First-principles data

With rev-vdW-DF2, we obtain for the H-WSTe/WSe2 van der Waals bilayer (AbA BaB, upper layer ordered Te-W-S from the interface) (stacking sequence read from the bottom up, capital letters denote anions, lattice-matched by strain) (remark: not checked against measurements) a calculated band gap of 0.89 eV. Calculations on an O atom (neighbours Ga at 1.84 Å (which has 3 O), Zn at 1.97 Å (4 O), In at 2.07 Å (5 O); 2.83 Å from the defect) at an O vacancy (charge +1; the missing O was bonded to 1 In, 1 Ga and 1 Zn; nearest metals Ga at 1.6 Å, Zn at 2.4 Å, In at 3.3 Å, Zn at 3.3 Å and Zn at 3.4 Å) in a-InGaZnO4 at a low density of 5.24 g/cm³ with LAK on r2SCAN geometries (remark: a learned potential made the glass; this form is never the stable one in HSE06) yield a net s spin on the atom (in its PAW sphere) of 0.006 electrons and a net p spin on the atom (in its PAW sphere) of 0.065 electrons. With B3LYP-D4/C-PCM, we obtain for the third transition state in the aqueous cleavage of the B-O bond of B(OH)F-OSi(OH)3 (a cluster model of borosilicate glass) by water (helped by H3PO4) (3 further explicit waters, etchant at 1 mol/L, associative path; at this point: B-O breaks and H transfer) a B-O distance (bond to the leaving group) of 1.942 Å and a magnitude of the imaginary frequency of 211 cm-1. Calculations on the reaction Ir(C2H4)2(acac)(g) → Ir(s) + 2 C2H4(g) + 3/2 C2H2(g) + 2 CO(g) + 2 H2(g) (acac: acetylacetonate) with ωB97M(2) with measured sublimation enthalpies (remark: the same calculation in ωB97M-V missed its lab check) yield a reaction enthalpy at 298 K of 5.62 eV. With PBE0-D3(BJ), we obtain for the gas-phase reaction BMe3(CO) → BMe3 + CO (remark: this method missed its lab check) a bond dissociation enthalpy at 298 K of 32.7 kJ/mol and a reaction entropy at 298 K and 1 bar of 165 J/(mol K). With DFT-PBEsol, we obtain for the point defect Cu_C in 4H-silicon carbide (space group P63mc, no. 186) (4H polytype, Cu displaced from the quasi-cubic C site, q = +3) (remark: from a small supercell, whose images affect the defect strongly) a distance from Cu to Si (the nearest Si among the neighbors of Cu and of its starting site) of 2.27 Å, a stretching force constant between Cu and Si (the nearest Si among the neighbors of Cu and of its starting site) of 7.0 eV/Å², a distance from Cu to Si (the 2nd to 4th nearest Si among the neighbors of Cu and of its starting site) of 2.30 Å and a stretching force constant between Cu and Si (the 2nd to 4th nearest Si among the neighbors of Cu and of its starting site) of 5.8 eV/Å². With r2SCAN+rVV10, we obtain for the reaction Si-CH3 + HF → Si-F + CH4 of one molecule with one Si-CH3 bond in amorphous SiC:H dielectric whose H atomic fraction is 42% (represented by Si40C44H60) (at one 1.85 Å bond picked for a low transition state, with the attacked Si bonded to 4 C, and the leaving C to 3 H and 1 Si at angles of 105°, 111° and 116° to the bond, before the molecule comes) (remark: the glass is a bond-switching model) a Bader charge of the attacked Si of 2.78 e and a Bader charge of the leaving C of -0.76 e. Calculations on the reaction ZrCp(NMe2)3 → C11H22N3Zr* + H* (by C-H scission; ZrCp(NMe2)3 = (cyclopentadienyl)tris(dimethylamido)zirconium) on bare tungsten(110) (1.13 nm² periodic slab, gas held at 10 Pa) with transition-state theory on optB88-vdW//r2SCAN+rVV10 (remark: r2SCAN+rVV10 missed its lab check on sticking probabilities; assumes that the H is carried off; crowded by its periodic images; the adsorbed molecule has a nearly broken bond) yield a log10 of the net rate per site in s⁻¹, ignoring competing reactions (150 °C) of 3.9, a log10 of the net rate per site in s⁻¹, ignoring competing reactions (250 °C) of 4.1, a log10 of the net rate per site in s⁻¹, ignoring competing reactions (350 °C) of 4.1 and a log10 of the net rate per site in s⁻¹, ignoring competing reactions (450 °C) of 4.1. Calculations on an In atom (with a share of the trapped electrons; neighbours O at 2.15, 2.22, 2.23 and 2.36 Å; nearest metal Zn at 2.52 Å; 2.73 Å from the defect) at an O vacancy holding one H (charge -1; as H on metal; the missing O was bonded to 1 In, 1 Ga and 2 Zn; nearest metals Ga at 1.5 Å, Zn at 1.9 Å, Zn at 2.6 Å, In at 2.7 Å and Ga at 3.6 Å) in amorphous In-Ga-Zn oxide (In:Ga:Zn = 1:3:2) with DFT (r2SCAN) (remark: not checked against measurements; a learned potential made the glass; it may ionize in a larger cell; metals trap two of the electrons, and in HSE06 such forms are almost never as stable as charge +1; without the cell's charged background, about 0.2 eV higher per unit of positive charge; with the core hole its sign may differ) yield an initial-state In 1s binding-energy shift (relative to its element's mean in the defect-free film) of -0.25 eV and an initial-state In 1s binding-energy shift (relative to the same atom without the defect) of -0.43 eV. Calculations on the gas-phase electron-impact dissociative ionization Si(CF3)Cl2 + e⁻ → Cl⁺ + Si(CF3)Cl + 2e⁻ with CCSD(T)//ωB97X-D3(BJ) (remark: not checked against measurements) yield a thermochemical threshold energy at 0 K of 16.06 eV. With hybrid DFT (HSE06), we obtain for C on N's site next to a vacancy of Al in wurtzite AlN (space group P63mc) (charge -1, spin 1/2, about Cs symmetry) (remark: this charge is never the stable one) a net spin on all the Al atoms of 0.00 electrons, a net spin on all the C atoms of -0.03 electrons and a net spin on all the N atoms of 1.03 electrons. Calculations on Ir_6 on clean ZrN(100) (best structure from the search, no reaction with the substrate) with r2SCAN+rVV10 (remark: this method missed its lab check; the program warned about an electronic state) yield a binding energy per atom against isolated adatoms (positive if bound) of 0.68 eV, an energy to detach one atom as an isolated adatom of 0.48 eV, an energy per atom relative to the bulk metal of 1.16 eV, a binding energy per atom against free atoms (positive if bound) of 6.42 eV, an energy to split into adsorbed clusters of 4 and 2 atoms of 0.77 eV and an energy to split into adsorbed clusters of 3 and 3 atoms of 1.34 eV.